First-principles data

formula  symmetry  functional  states at the Fermi level [per eV per atom]
BaPt2Sn2  P4/nmm, #129  DFT-r2SCAN  0.47
Sc4ZnC2S  P-6m2, #187  DFT-r2SCAN  0.18
Ba2YIn2Bi4  C2/m, #12  r2SCAN+rVV10  0.31
Y2CSb  P6_3/mmc, #194  DFT-r2SCAN  0.28
NbV2Si6  C222, #21  DFT-r2SCAN  0.50
Ti4CrSi3  I4/mcm, #140  DFT-r2SCAN  0.52
Sr2IrPtIn4  Amm2  DFT-r2SCAN  0.41
La6Ir3Te  P21/m  DFT-r2SCAN  0.64
YSc2Ga4  I4/mmm, #139  DFT-r2SCAN  0.65
Co3O5F  Pmn21  r2SCAN+U  0.20
Y2PdSn  P2_1/m, #11  DFT-r2SCAN  0.24
YAgSn2  P4/mmm  DFT-r2SCAN  0.41
Sr6Pd3Ga  P2_1/m, #11  DFT-r2SCAN  0.53
Au4BiSb3  Pm-3m, #221  DFT-r2SCAN  0.49
Ti3CoPt  P2_1/m, #11  DFT-r2SCAN  0.66
Sn3Bi2  Immm  r2SCAN+rVV10  0.49
Sc2PdAl  P4/mmm  DFT-r2SCAN  0.40
Hg2InCl  Cmcm, #63  r2SCAN+rVV10  0.13
Ba2Ag3Au  Fmmm, #69  DFT-r2SCAN  0.34
Ba2Pd  Pnnm, #58  DFT-r2SCAN  0.33
V3Ni6Al  P2_1/m, #11  DFT-r2SCAN  0.77
SrCa2Zn6  P6/mmm  DFT-r2SCAN  0.60
Hf3Ti2As3  P6_3/mcm, #193  DFT-r2SCAN  0.83
Sr2Au4InAl3  P-4m2, #115  DFT-r2SCAN  0.43
RbPtOsO6  Imma  DFT-r2SCAN  0.37
Sm3Rh2  R-3, #148  DFT-r2SCAN  0.60
Cr5Si3B  P6_3/mcm, #193  DFT-r2SCAN  0.58
HfIr2Cu  P4/mmm, #123  DFT-r2SCAN  0.87
SrHgCd  P-6m2, #187  DFT-r2SCAN  0.62
Ni5CoSe12  C2/m, #12  r2SCAN+rVV10  0.29
ZrNi2P2  I4/mmm  DFT-r2SCAN  0.30
MgCoGa3  Pnma  DFT-r2SCAN  0.55